{"compound": "adsorbate-free Ge(100) with buckled Ge-Ge dimers in a p(2×2) arrangement", "system": "Sn atom (bonded to 4 N) of intact adsorbed Sn(NMe2)4, areal coverage of 0.78 per square nanometer", "method": "PBEsol ΔSCF on r2SCAN+rVV10 geometries", "remark": "its lab check passed, but had no case like this; its calibration, in a metal, may not carry over; at best metastable, as a reacted form is lower; less sure, as electrons probably drifted into a level that the hole pulls down", "core-level Sn 3d5/2 binding energy (from the vacuum level of the adsorbate-free surface, calibrated to one measured line) [eV]": 490.72}